{"compound": "a shorted capacitor of polar (Pca21) Hf0.5Zr0.5O2 (111) between Ru(0001) electrodes", "system": "6 cation planes thick, ordered alloy, hcp Ru strained to fit the film, abrupt single-domain model, polarization counted from cubic fluorite, with 1/2 O added and 1/2 H added for each outermost cation at its top interface, polarized away from the top interface", "method": "PBEsol on r²SCAN+rVV10 geometries", "remark": "not checked against measurements", "out-of-plane electric field in the film (negative if it opposes the polarization) [MV/cm]": -1.4}
{"compound": "zero-bias junction of FE Hf₀.₅Zr₀.₅O₂(111) (Pca2_1) with N-terminated MoN(0001) on both sides", "system": "monodomain ordered-alloy ferroelectric 6 cation layers thick, NiAs-type MoN constrained to its in-plane lattice, abrupt interfaces, polarization with respect to Fm-3m fluorite", "method": "RPBE on r²SCAN+rVV10 geometries", "remark": "not checked against measurements; the electrode is strained by up to 5.4%; an electrode reconstructed", "out-of-plane electric field in the film (negative if it opposes the polarization) [MV/cm]": -1.6}